monoclinic HfO2 (space group P21/c), Ti on Hf's site next to interstitial N, in its lowest form at each charge by r2SCAN (remark: the supercell may bias an open shell's anisotropy; not checked against measurements) → minimum eigenvalue of the elastic dipole tensor P(q = +2), electron chemical potential at the VBM (positive for a defect that expands the host) -3.5 eV, intermediate principal component of the defect elastic dipole in charge state +2, Fermi energy at the valence-band maximum, positive for a defect that expands the host -0.1 eV, elastic dipole tensor, max. principal value (q = +2, E_F at VBM, > 0 for expansion) 3.2 eV